Calculated properties

With SevenNet-0 (machine-learned potential), we obtain for MnP-type platinum monogermanide (under biaxial strain of +0.75% in the (100) plane) a strain energy per atom of 0.484 meV/atom and a mean in-plane normal stress in the tension-positive convention of 0.596 GPa.

Calculations on monoclinic ZrSrSi2O7 (space group C2, No. 5) ((001) biaxial strain, ε∥ = +2%, ε⊥ = 0) with rigid-ion Morse (force field) yield a strain energy per atom of 10.30 meV/atom and a mean in-plane normal stress in the tension-positive convention of 6.086 GPa.

With CHGNet 0.3.0 (machine-learned potential), we obtain for monoclinic Ag4KCsRb2S4 (space group C2/m, No. 12) (under biaxial strain of +2% in the (100) plane) a strain energy per atom of 4.285 meV/atom and a mean in-plane normal stress in the tension-positive convention of 1.166 GPa.

With optB86b-vdW, we obtain for tetragonal BeH2 (beryllium hydride) (space group I-42d, No. 122) (under uniaxial strain of -2.4% in the [100] direction) a strain energy per atom of 1.029 meV/atom and a uniaxial tensile stress (negative in compression) of -1.403 GPa.

With MACE-MPA-0 (machine-learned potential), we obtain for tetragonal ordered Ge0.5Si0.5C (space group P-4m2, No. 115) (under biaxial strain of +1% in the (001) plane) a strain energy per atom of 2.302 meV/atom and a mean in-plane normal stress in the tension-positive convention of 3.184 GPa.

With GFN1-xTB (tight binding), we obtain for hexagonal ordered Sn0.5Ge0.5 (space group P-6m2, No. 187) (uniaxial ε_[0001] = +1.5%, ε⊥ = 0) a strain energy per atom of 2.402 meV/atom and a uniaxial tensile stress (negative in compression) of 1.747 GPa.

Calculations on AlB4N5 (space group I-4) (+4.5% biaxial strain in the (001) plane) with PBEsol yield a strain energy per atom of 50.45 meV/atom and a mean in-plane normal stress in the tension-positive convention of 25.57 GPa.

With PET-OMAD-S+D3(BJ) (machine-learned potential), we obtain for Zn2Cd3SSe4 (space group Imm2) (+1.5% biaxial strain in the (001) plane) a strain energy per atom of 1.716 meV/atom and a mean in-plane normal stress in the tension-positive convention of 0.748 GPa.

Calculations on hexagonal CuAl (space group P6/mmm, No. 191) (under uniaxial strain of +2.4% in the [1-100] direction) with LDA (remark: doubtful) yield a strain energy per atom of 3.850 meV/atom.

With PBEsol, we obtain for monoclinic PdRb2AsP (space group P21/m, No. 11) ((001) biaxial strain, ε∥ = +2.4%, ε⊥ = 0) a strain energy per atom of 4.658 meV/atom and a mean in-plane normal stress in the tension-positive convention of 1.006 GPa.

With PET-OMAD-S (machine-learned potential), we obtain for A15 V3Ge (space group Pm-3n, No. 223) (under uniaxial strain of -1% in the [001] direction) a strain energy per atom of 0.845 meV/atom and a uniaxial tensile stress (negative in compression) of -2.139 GPa.

Calculations on tetragonal silicon disulfide (under biaxial strain of -1.6% in the (110) plane) with PBEsol yield a strain energy per atom of 2.054 meV/atom and a mean in-plane normal stress in the tension-positive convention of -0.902 GPa.

Calculations on 2H-silicon carbide (space group P63mc, No. 186) (under +4.5% shear between [11-20] and [1-100]) with GFN1-xTB (tight binding) yield a strain energy per atom of 9.815 meV/atom and a tangential stress of 6.173 GPa.

With r²SCAN, we obtain for C40 tungsten disilicide (uniaxial ε_[11-20] = +1.6%, ε⊥ = 0) a strain energy per atom of 4.730 meV/atom and a uniaxial tensile stress (negative in compression) of 6.939 GPa.

Calculations on Ga2Al3P4As (space group Imm2) (-2.4% biaxial strain in the (010) plane) with SevenNet-0 (machine-learned potential) yield a strain energy per atom of 10.31 meV/atom and a mean in-plane normal stress in the tension-positive convention of -3.245 GPa.

With r²SCAN, we obtain for In3AlAs2Sb2 (space group Cmm2) (+1% uniaxial strain along [010]) a strain energy per atom of 0.703 meV/atom and a uniaxial tensile stress (negative in compression) of 0.742 GPa.

With SevenNet-l3i5 (machine-learned potential), we obtain for HfZr2C3 (space group P3m1) (-0.8% biaxial strain in the (0001) plane) a strain energy per atom of 1.393 meV/atom and a mean in-plane normal stress in the tension-positive convention of -1.706 GPa.

Calculations on tetragonal Sr3Al2O6 (tristrontium aluminate) (space group I4/mmm, No. 139) (under biaxial strain of +0.8% in the (001) plane) with rigid-ion Morse (force field) yield a strain energy per atom of 1.372 meV/atom and a mean in-plane normal stress in the tension-positive convention of 2.074 GPa.

With MS0, we obtain for ThO2 (space group Fm-3m) (-1.5% uniaxial strain along [111]) a strain energy per atom of 2.241 meV/atom and a uniaxial tensile stress (negative in compression) of -3.170 GPa.

With SevenNet-l3i5 (machine-learned potential), we obtain for orthorhombic CrNb5 (space group Cmmm, No. 65) (under biaxial strain of -2.4% in the (010) plane) a strain energy per atom of 10.53 meV/atom and a mean in-plane normal stress in the tension-positive convention of -3.880 GPa.

With PET-OMat-S (machine-learned potential), we obtain for orthorhombic ordered InTe0.5S0.5 (space group Pmn21, No. 31) (under uniaxial strain of +1% in the [001] direction) a strain energy per atom of 0.494 meV/atom and a uniaxial tensile stress (negative in compression) of 0.545 GPa.

Calculations on tetragonal Ga2ZnGeN4 (space group I-42m, No. 121) (under biaxial strain of +3% in the (001) plane) with PET-MAD-S 1.6+D3(BJ) (machine-learned potential) yield a strain energy per atom of 14.64 meV/atom and a mean in-plane normal stress in the tension-positive convention of 6.778 GPa.

With PBEsol, we obtain for hexagonal MoN2 (molybdenum dinitride) (space group P63/mmc, No. 194) (uniaxial ε_[1-100] = +2.4%, ε⊥ = 0) a strain energy per atom of 8.256 meV/atom and a uniaxial tensile stress (negative in compression) of 12.35 GPa.

With HSE06, we obtain for tetragonal SnAg2BeTe4 (space group I-42m, No. 121) (under +1.5% shear between [100] and [001]) a strain energy per atom of 0.497 meV/atom and a tangential stress of 0.350 GPa.